Calculated properties

Compound & Space group & Theory & Result & observed \\
\hline
In2O & P4/nmm & DFT-r2SCAN & density 6.45 g/cm^3; cohesive energy (E_coh) 3.56 eV per atom; electronic density of states at the Fermi level N(E_F) 0.15 per eV per atom & In2O (phase not stated): density 6.99 g/cm³ \\
CuSiO3 & Pmma & r2SCAN+U & density 4.01 g/cm^3; formation energy ΔE_cp relative to the most competing phases 35 meV atom⁻¹ & - \\
SmRu2Al10 & Cmcm & DFT-r2SCAN & density 4.91 g/cm^3; formation energy ΔE_cp relative to the most competing phases -42 meV atom⁻¹; electronic density of states at the Fermi level N(E_F) 0.23 per eV per atom & - \\
NbBO4 & I4_1/amd & DFT-r2SCAN & density 5.23 g/cm^3; formation energy ΔE_cp relative to the most competing phases -53 meV atom⁻¹; cohesive energy (E_coh) 6.80 eV per atom & density 5.27 g/cm³ (zircon type, X-ray density) \\